{"compound": "aluminum lanthanum oxide glass (Al0.54La0.46O1.5)", "method": "r2SCAN", "remark": "a learned potential made the glass", "zero-frequency dielectric constant": 16.1}
{"compound": "aluminum hafnium oxide glass (Hf/(Al+Hf) = 0.22)", "method": "r²SCAN with HSE06's shift", "remark": "a learned potential made the glass", "calculated Eg (Tauc) [eV]": 5.88, "n at 633 nm": 1.789}
{"compound": "AlHfZrON glass (14.3 at.% Al, 12.3 at.% Hf, 12 at.% Zr, 44.2 at.% O and 17.2 at.% N)", "method": "r²SCAN+rVV10", "remark": "a learned potential made the glass", "mass density ρm [g/cm3]": 6.307, "Young's modulus of elasticity [GPa]": 156, "⟨CN_cation⟩": 5.44, "avg. bond length [Å]": 2.048, "E_form [eV/atom]": -2.92}
{"compound": "Ge–As–Se glass (23 at.% Ge, 17 at.% As and 60 at.% Se)", "method": "r²SCAN with HSE06's shift", "remark": "a learned potential made the glass", "n at 1550 nm": 2.641}
{"compound": "LaSiON glass (27.2 at.% La, 12.2 at.% Si, 51.5 at.% O and 9.1 at.% N)", "method": "r²SCAN with HSE06's shift", "remark": "a learned potential made the glass", "calculated Eg (Tauc) [eV]": 4.23, "n at 633 nm": 2.007}
{"compound": "SiYBaON glass (19.8 at.% Si, 10.3 at.% Y, 9.5 at.% Ba, 51.9 at.% O and 8.5 at.% N)", "method": "r²SCAN+rVV10", "remark": "a learned potential made the glass", "mass density ρm [g/cm3]": 4.138, "Young's modulus of elasticity [GPa]": 74.9, "⟨CN_cation⟩": 5.39, "avg. bond length [Å]": 2.230, "E_form [eV/atom]": -3.05}
{"compound": "Sn-doped ZnO glass (24 cation % Sn)", "method": "r²SCAN with HSE06's shift", "remark": "a learned potential made the glass", "n at 633 nm": 2.093}
{"compound": "amorphous Si58Zr23B19 oxide", "method": "r²SCAN with HSE06's shift", "remark": "a learned potential made the glass", "calculated Eg (Tauc) [eV]": 5.98, "n at 633 nm": 1.624}
{"compound": "Ge–As–Se glass (46 at.% Ge, 19 at.% As and 35 at.% Se)", "method": "r²SCAN+rVV10", "remark": "a learned potential made the glass", "mass density ρm [g/cm3]": 4.828, "Young's modulus of elasticity [GPa]": 37.2, "mean number of nearest neighbours": 3.12, "avg. bond length [Å]": 2.469, "E_form [eV/atom]": -0.0361}
{"compound": "Fe–Y–Si–B glass (65 at.% Fe, 15 at.% Y, 14 at.% Si and 6 at.% B)", "method": "r2SCAN", "remark": "a learned potential made the glass", "mass density ρm [g/cm3]": 6.235, "mean number of nearest neighbours": 11.6, "avg. bond length [Å]": 2.683, "E_form [eV/atom]": -0.0566}
{"compound": "YZrON glass (26.6 at.% Y, 13.7 at.% Zr, 44.8 at.% O and 14.9 at.% N)", "method": "r²SCAN with HSE06's shift", "remark": "a learned potential made the glass", "calculated Eg (Tauc) [eV]": 3.65, "n at 633 nm": 2.222}
{"compound": "amorphous In41Sn40Ga19 oxide", "method": "r²SCAN with HSE06's shift", "remark": "a learned potential made the glass", "n at 633 nm": 2.069}
{"compound": "Ni–Ti–Co glass (53 at.% Ni, 39 at.% Ti and 8 at.% Co)", "method": "r2SCAN", "remark": "a learned potential made the glass", "mass density ρm [g/cm3]": 7.117, "mean number of nearest neighbours": 12.3, "avg. bond length [Å]": 2.620, "E_form [eV/atom]": -0.287}
{"compound": "amorphous Ta51Zr28Bi21 oxide", "method": "r²SCAN+rVV10", "remark": "a learned potential made the glass", "mass density ρm [g/cm3]": 7.398, "Young's modulus of elasticity [GPa]": 88.4, "⟨CN_cation⟩": 5.93, "avg. bond length [Å]": 2.096, "E_form [eV/atom]": -2.93}
{"compound": "germanium gallium oxide glass (Ga/(Ge+Ga) = 0.11)", "method": "r²SCAN+rVV10", "remark": "a learned potential made the glass", "mass density ρm [g/cm3]": 3.739, "Young's modulus of elasticity [GPa]": 39.7, "⟨CN_cation⟩": 4.06, "avg. bond length [Å]": 1.762, "E_form [eV/atom]": -1.72}
{"compound": "indium silicon germanium oxide glass (Si/(In+Si+Ge) = 0.22, Ge/(In+Si+Ge) = 0.12)", "method": "r2SCAN", "remark": "a learned potential made the glass", "zero-frequency dielectric constant": 12.5}
{"compound": "AlSiBaON glass (26.1 at.% Al, 12.6 at.% Si, 3.4 at.% Ba, 38.2 at.% O and 19.7 at.% N)", "method": "r2SCAN", "remark": "a learned potential made the glass", "zero-frequency dielectric constant": 8.86}
{"compound": "amorphous Si76Zr24 oxide", "method": "r²SCAN with HSE06's shift", "remark": "a learned potential made the glass", "calculated Eg (Tauc) [eV]": 5.95, "n at 633 nm": 1.616}
{"compound": "amorphous Ta72Zn13Ba8Hf7 oxide", "method": "r²SCAN with HSE06's shift", "remark": "a learned potential made the glass", "calculated Eg (Tauc) [eV]": 4.63, "n at 633 nm": 2.072}
{"compound": "Ge–Si–Te–S glass (32 at.% Ge, 11 at.% Si, 18.8 at.% Te and 38.2 at.% S)", "method": "r²SCAN+D3", "remark": "a learned potential made the glass", "E_form [eV/atom]": -0.240}
{"compound": "AlSiLaON glass (19.2 at.% Al, 14.6 at.% Si, 4.6 at.% La, 54.8 at.% O and 6.8 at.% N)", "method": "HSE06", "remark": "a learned potential made the glass", "calculated band gap (tail states included) [eV]": 4.74}
{"compound": "Ge–As–Se glass (47 at.% Ge, 8 at.% As and 45 at.% Se)", "method": "r²SCAN with HSE06's shift", "remark": "a learned potential made the glass", "n at 1550 nm": 3.717}
{"compound": "aluminum silicon lanthanum oxide glass (Si/(Al+Si+La) = 0.42, La/(Al+Si+La) = 0.08)", "method": "a learned potential", "ρ_mass [g/cm3]": 2.888, "number density (ρN) [atoms/nm³]": 73.87, "⟨CN_cation⟩": 4.396}
{"compound": "silicon magnesium yttrium oxide glass (Mg/(Si+Mg+Y) = 0.33, Y/(Si+Mg+Y) = 0.16)", "method": "a learned potential", "ρ_mass [g/cm3]": 3.055, "number density (ρN) [atoms/nm³]": 76.88, "⟨CN_cation⟩": 4.693}